Simulation summary

According to LDA on r2SCAN geometries, 1/3[2-1-10](0001) slip in hexagonal zinc oxide (ZnO) in No. 186 (in the shuffle set) (remark: not checked against measurements) has a γ_usf, relaxed parallel as well as perpendicular to the slip plane of 1063 mJ/m².
At the RPBE on r2SCAN geometries level, glide by [100] on the (001) slip plane of cubic platinum dialuminide (PtAl2) in No. 225 (between atomic planes 1.48 Å apart) (remark: not checked against measurements) shows a γus (normal relaxation only) of 1128 mJ/m².